With r2SCAN, we obtain for fcc-Al GB Σ17(410) (symmetric tilt about [001]) a shortest Al–Al interatomic distance of 2.59 Å. With r²SCAN+rVV10, we obtain for MeNH2 adsorbed on hydroxylated monoclinic ZrO2(-111), with 4.5 bridging OH per nm² (coverage 0.75 × 10¹⁴ cm⁻², molecular state) (remark: not checked against measurements; a bond of the surface opens) a binding energy to the surface (negative if bound) of -1.36 eV. Calculations on the gas-phase ion-pair formation e⁻ + GaMe2(NCO) → GaMe2⁺ + NCO⁻ + e⁻ with r²SCAN-D4//ωB97X-D3(BJ) (remark: not checked against measurements) yield a reaction threshold energy from thermochemistry at 0 K of 7.20 eV. Calculations on the Al adatom on a CrB-type ZrAl(001) surface terminated by both Al and Zr atoms (non-reconstructed surface) with PBEsol + transition-state theory with r²SCAN vibrations (remark: the same calculation in r2SCAN missed its lab check on pure metals' adatoms; no saddle was resolved above the path's highest minimum; the saddle point is unconfirmed; uses lower magnetic states in which it wasn't relaxed; this ideal face wouldn't be stable in equilibrium) yield a log10 of the surface-defect hopping diffusivity in cm²/s at 300 °C, parallel to [100] of -6.6. With r2SCAN, we obtain for interstitial C complexed with a H interstitial in 4H-CSi (4H polytype, charge -1, C1 symmetry, local vibrational mode: the 2nd highest of 7 found about its light atoms, a bend or wag of H across its bond to C) (remark: further local modes may be missing) a wave number within the harmonic approximation of 1465 cm⁻¹, a harmonic frequency with ¹³C substituted for ¹²C at the defect C atom of 1463 cm⁻¹ and a harmonic wavenumber for ¹²C → ¹³C substitution at a site 1.46 Å from the C atom of the defect of 1462 cm⁻¹. Calculations on a Ga atom (bonded to 4 O; 3.67 Å from the defect) at interstitial H (charge -1; as a hydroxyl; nearest metals Zn at 2.4 Å, Zn at 2.5 Å, In at 2.6 Å, Zn at 3.0 Å and Ga at 3.4 Å) in amorphous InGaZnO$_{4}$ (a-InGaZnO$_{4}$) with r2SCAN (remark: not checked against measurements; a learned potential made the glass; metals trap two of the electrons, and in HSE06 such forms are almost never as stable as charge +1; without the cell's charged background, about 0.2 eV higher per unit of positive charge; with the core hole its sign may differ) yield an initial-state Ga 1s core-level shift (CLS) from the mean Ga binding energy in the defect-free film of 0.29 eV and a Ga 1s BE shift (initial state only, same atom, defective minus pristine) of 0.23 eV. Calculations on the etch step (*Ge)(*GeH)2GeH + HCl(g) → (*Ge)(*GeH)GeHCl + *GeH2 (HCl breaking the Ge-Ge chain bond) on Ge(110), with one H on each top Ge atom (1.36 nm² cell) with RPBE//r²SCAN+rVV10 (remark: r2SCAN+rVV10 missed its lab check on barriers) yield an E(TS) − E(adsorbed reactants) of 1.96 eV, a relative TS energy (separated reactants = 0) of 1.99 eV, a backward activation energy E$_{a}$,b of 1.02 eV and an effective activation energy E$_{a}$,eff (greatest rise from any state to any later state) of 1.99 eV. Calculations on a C atom (bonded to 3 H and C) of intact adsorbed acetic acid on clean MgO(100) surface (adsorbate coverage of 0.71 per nm²) with r²SCAN on r²SCAN+rVV10 geometries (remark: at best metastable, as a reacted form is lower) yield a Bader charge on C in the ground state of -0.07 e, a Bader charge on C in the core-hole state, including the charge of the hole of -1.13 e and a change in adsorbate Bader electron population from the ground state to the core-hole state (overestimates electron transfer) of 0.12. With LAK + Boltzmann transport with a constant mean free path, we obtain for Ba (Fm-3m) (r2SCAN structure) (remark: the same calculation in r2SCAN missed its lab check; the lattice has imaginary phonons at 295 K in one or more functionals) a n$_{H}$(295 K) from the magnitude of the mean Hall coefficient of 0.0784 ×10²² cm⁻³ and a Hall mobility μ$_{H}$ at 295 K per nanometer of mean free path of 10.6 cm2/V·s. With LAK on r²SCAN geometries, we obtain for an O atom (bonded to 1 In and 2 Ga; 2.71 Å from the defect) at an O vacancy holding one H (charge +1; as H on metal; the missing O was bonded to 1 In, 2 Ga and 1 Zn; nearest metals Zn at 1.9 Å, In at 2.0 Å, Ga at 2.4 Å, Ga at 2.9 Å and Ga at 3.2 Å) in amorphous In-Ga-Zn oxide (In:Ga:Zn = 1:2:1) (remark: such values missed their lab check; a learned potential made the glass; includes a lasting rearrangement of the glass) a ¹⁷O QCC (C_Q) of 5.18 MHz. With r²SCAN on r²SCAN+rVV10 geometries, we obtain for a surface W atom (bonded to 10 W, and to C and Pt of the adsorbate; 0.1 Å above the adsorbate-free surface's top heavy atom) beside reacted Pt(MeCp)Me3 (split into C8H13Pt (on W) and CH3 (on W)) on pristine W(110) (adsorbate coverage of 0.88 per nm²) (remark: other products may be lower) a Bader charge on W in the ground state of 0.30 e and a Bader charge on W in the core-hole state, including the charge of the hole of -0.28 e. Calculations on gas-phase abstraction from SiF$_{4}$ by CH$_{3}$ to form SiF$_{3}$ and CH$_{3}$F with ωB97M-V//ωB97X-D3(BJ) yield an enthalpy change from reactants to products at 298 K of 220.1 kJ/mol, a ΔG$_{rxn}$ (100 °C, 1 bar) of 210.4 kJ/mol, a ΔG$_{rxn}$ (200 °C, 1 bar) of 208.3 kJ/mol, a ΔG$_{rxn}$ (300 °C, 1 bar) of 206.5 kJ/mol and a ΔG$_{rxn}$ (400 °C, 1 bar) of 204.9 kJ/mol. With r²SCAN+rVV10//rev-vdW-DF2, we obtain for the reaction CH3NCH* → CH3N* + CH* on Si-terminated HfSi(210) (axes b < c < a) (remark: not checked against measurements) a ΔE of reaction with adsorbates at infinite separation of -1.05 eV. Calculations on the gas-phase reaction Mo(NtBu)2(OEt)2 → Mo(NtBu)2(OEt) + OEt with PBE0-D3(BJ) (remark: not checked against measurements) yield a bond dissociation enthalpy at 298 K of 369.0 kJ/mol and an entropy of reaction at 298 K and 1 bar of 219 J/(mol K). Calculations on the reaction O-H* + HfCpCl3 → O-Hf(C5H5)Cl2* + HCl (HfCpCl3 = trichloro(cyclopentadienyl)hafnium) on β-Si$_{3}$N$_{4}$(0001) with mixed OH/NH termination (6.0 and 6.0 groups per nm², respectively) (cell footprint 1.50 nm²) with r²SCAN+rVV10 (remark: not checked against measurements; the slab has a lower form) yield an overall reaction energy, separated reactants to separated products of -0.23 eV. With transition-state theory on optB88-vdW//r²SCAN+rVV10, we obtain for the reaction Ru(tmm)(CO)3 → C7H5O3Ru* + H* (by C-H scission; Ru(tmm)(CO)3 = tricarbonyl(trimethylenemethane)ruthenium) at a full inhibitor layer of 3-hexyne (bound by hexyne → C6H9* + ½ H2; 3.2 per nm²), less one molecule per cell, on bare Ru(0001) surface (10 Pa gas pressure, 1.57 nm² cell) (remark: not checked against measurements; with estimated vibrations) a log10 of the first-order rate constant for reaction of the adsorbed species, in s⁻¹, at 250 °C of -0.4. Calculations on diffusion of boron along the Σ3 (111)[1$\bar{1}$0] symmetrical tilt grain boundary in body-centered cubic molybdenum with RPBE (remark: the same calculation in r2SCAN missed its lab check) yield an activation energy for diffusion along [1$\bar{1}$0] (including any defect formation energy) of 1.75 eV, an activation energy for diffusion along [11$\bar{2}$] (including any defect formation energy) of 1.79 eV, an activation energy in the easiest direction minus the bulk value of 0.54 eV and a minimum Q$_{gb}$ plus segregation energy, relative to lattice diffusion of -1.98 eV. With transition-state theory on optB88-vdW//r²SCAN+rVV10, we obtain for the reaction HfCp2Me2 → Hf(C5H5)Me2* + C5H5* (HfCp2Me2 = bis(cyclopentadienyl)dimethylhafnium) on bare TiN(100) (1.16 nm² cell, gas at 10 Pa) (remark: r2SCAN+rVV10 missed its lab check on sticking probabilities; the product can fall back, so it assumes a further step that takes 1 s) a log10 of the net turnover frequency in s⁻¹ at 150 °C, neglecting competing reactions of -5.9, a log10 of the net turnover frequency in s⁻¹ at 250 °C, neglecting competing reactions of -5.4, a log10 of the net turnover frequency in s⁻¹ at 350 °C, neglecting competing reactions of -6.4 and a log10 of the net turnover frequency in s⁻¹ at 450 °C, neglecting competing reactions of -7.5. Calculations on the gas-phase reaction SiH3(NMe2) + HF → SiH2F(NMe2) + H2 with CCSD(T)//PBE0-D3(BJ) yield a reaction enthalpy change, ΔH$_{rxn}$ (298 K) of -145.2 kJ/mol. With LDA, we obtain for rutile TiO2 ((001) film strained 25% of the way to the lattice of RhO2, space group P42/mnm) (remark: not checked against measurements) a strain energy relative to the unstrained cell of 3.3 meV per formula unit, an average in-plane stress (tensile positive) of -2.8 GPa and a misfit strain u$_{m}$ (biaxial, u$_{m}$ > 0 for tension) of -0.68 %. With PBEsol, we obtain for the band of the antisymmetric deformation of CH3 bonded to N (4 modes per cell) at the reacting site after the step O-H* + SiMe2(NMe2)2 → O-SiMe2(NMe2)* + HNMe2 on α-cristobalite SiO$_{2}$(101) surface with 4.9 single silanol groups per nm² (cell covering 1.6 square nanometres) (remark: not checked against measurements; the product may have lower forms) an infrared intensity per cell for polarization perpendicular to the surface of 14 km/mol. Calculations on the reaction Ta((CH3)3CN)(N(CH3)2)2* → Ta(N(CH3)2)2* + (CH3)3CN* on Al-terminated Al3Ta(110) with harmonic transition-state theory on optB88-vdW//rev-vdW-DF2 (remark: the same calculation in rev-vdW-DF2 missed its lab check on barriers; the saddle has no imaginary mode on a rigid slab) yield a log10 of the rate constant of the forward reaction in s⁻¹ at 200 °C of -0.8, a log10 of the rate constant of the forward reaction in s⁻¹ at 300 °C of 1.5, a log10 of the rate constant of the forward reaction in s⁻¹ at 400 °C of 3.0 and a log10 of the reverse rate coefficient in s⁻¹ per surface site at 300 °C, for unit coverages of the reacting species of 3.8. Calculations on As on Al's site in alpha-Al2O3 (R-3c) (in its lowest form at each charge) with r2SCAN (remark: not checked against measurements) yield a (2+/0) defect level above the top of the valence band of 2.85 eV, a pressure coefficient of ε(+2/0) − E$_{V}$ of 20 meV/GPa and a pressure dependence of the (+2/0) level depth below E$_{C}$, d(E$_{C}$ − E$_{T}$)/dP of 30 meV/GPa. With B2GP-PLYP-D3(BJ)//ωB97X-D3(BJ), we obtain for Cl-atom loss on electron ionization of gaseous SiCl$_{2}$(OSiH$_{3}$) (products: SiCl(OSiH$_{3}$)⁺ + Cl + 2 e⁻) (remark: not checked against measurements) a reaction threshold energy from thermochemistry at 0 K of 11.74 eV.